DFT (PBEsol) gives AgIn2S3I (space group Cm) a shear modulus (Hill average) of 13.16 GPa, a Young's modulus (Hill average) of 34.52 GPa, a Poisson's ratio (Hill average) of 0.312, a longitudinal speed of sound in a polycrystal of 3.137 km/s and a transverse speed of sound in a polycrystal of 1.641 km/s.